Task: estimate the DFT (PBEsol) result for W diffusion in bulk hcp Ru (remark: the same calculation in r2SCAN missed its lab check).
Answer: migration barrier of the pair of substitutional W and a vacancy on Ru sites 2.52 eV